DFT results

bare Ru(0001) versus α-cristobalite SiO2(101) with 4.9 OCH3 per nm², initial uptake of tricarbonyl(trimethylenemethane)ruthenium with no inhibitor, partial pressure of the precursor: 10 Pa by transition-state theory on optB88-vdW//r2SCAN+rVV10 (no better than guessing on published processes) (remark: r2SCAN+rVV10 missed its lab check on sticking probabilities; first steps on ideal surfaces, not a film's selectivity; this approach missed its lab check on selectivity; uptake on Ru(0001) may be too high) => log10 of the uptake rate on Ru(0001) over that on methoxylated cristobalite (150 °C) 18.1, log10 of the uptake rate on Ru(0001) over that on methoxylated cristobalite (250 °C) 15.4, log10 of the uptake rate on Ru(0001) over that on methoxylated cristobalite (350 °C) 13.6